Computed values

According to HSE06-D3//r²SCAN+rVV10, HBr on fluorinated cubic bixbyite In2O3(111) with F_br at 3.4 nm⁻² (0.56 intact molecules per nm²) (remark: not checked against measurements; at best metastable, as a reacted form is lower in r2SCAN+rVV10) has an energy of adsorption, negative when adsorption is favorable of -0.55 eV.